Calculated properties

Task: estimate the PBEsol result for a slab model of the (100) surface of MnCoF4 (about 10 Å thick ({110} on the underlying tetragonal axes), with Cl for the outermost F).
Answer: total magnetic moment per atom 1.3 Bohr magnetons per atom

Q: What does PBEsol give for a slab model of the (100) surface of CoCu4 (about 7 Å thick ({211} on the underlying cubic axes))?
A: The total magnetic moment per atom is 0.3 Bohr magnetons per atom.

Task: estimate the PBE result for the fcc cobalt(110) surface (10.0 Å film).
Answer: total magnetic moment per atom 1.7 Bohr magnetons per atom

Q: What does r²SCAN+rVV10 give for the TiTaO4(010) surface in Cmmm (10.1 Å film)?
A: The total magnetic moment per atom is 0.1 Bohr magnetons per atom.

Task: estimate the PBEsol result for Fe4Cu2PtNi in Amm2.
Answer: total magnetic moment per atom 1.4 Bohr magnetons per atom

Task: estimate the r²SCAN+rVV10 result for the Tl2VCS(11-20) surface in P-6m2 (3.4 Å film) (remark: doubtful).
Answer: total magnetic moment per atom 0.2 Bohr magnetons per atom

Task: estimate the PBE result for FeNi2GaN in P4/mmm.
Answer: total magnetic moment per atom 0.4 Bohr magnetons per atom

Task: estimate the PBEsol result for the MnFeCo(100) surface in I4mm (5.6 Å film).
Answer: total magnetic moment per atom 2.3 Bohr magnetons per atom

Q: What does BLYP give for the L11 NiCu(11-20) surface (7.4 Å film)?
A: The total magnetic moment per atom is 0.2 Bohr magnetons per atom.

Q: What does PBE give for CdFe3O4 in Fmmm (remark: not the ground state)?
A: The total magnetic moment per atom is 1.2 Bohr magnetons per atom.

Q: What does LDA give for the (110) surface of Mn2IrGe in F-43m (6.2 Å film) (remark: doubtful)?
A: The total magnetic moment per atom is 1.0 Bohr magnetons per atom.

Task: estimate the r²SCAN result for a two-dimensional crystal of CrCo3S4Br4.
Answer: total magnetic moment per atom 0.3 Bohr magnetons per atom

Q: What does PBE give for Fe7Pd in Im-3m?
A: The total magnetic moment per atom is 2.3 Bohr magnetons per atom.

Q: What does PBE give for the Fe2CoNi(110) surface in P4/mmm (6.1 Å film)?
A: The total magnetic moment per atom is 2.0 Bohr magnetons per atom.

Task: estimate the PBE result for a slab model of the (110) surface of FePt (iron platinum) (about 11 Å thick ({100} on the underlying cubic axes)).
Answer: total magnetic moment per atom 1.7 Bohr magnetons per atom

Q: What does PBEsol give for Ti2MoWFe8 in P3m1 (remark: doubtful)?
A: The total magnetic moment per atom is 0.2 Bohr magnetons per atom.